DFT results

Formula & System & Functional & Remark & Last normal stress before it first gives way [GPa] \\
\hline
substitutional Sc at the Σ5(210)[001] symmetric tilt grain boundary in fcc Cu & one Sc atom per 0.14 nm² of boundary, pulled along its normal at 0 K with the lateral lattice held, 30-site bicrystal 3.6 Å across at its narrowest with boundaries 12 Å apart & r2SCAN & not checked against measurements & 10.3 \\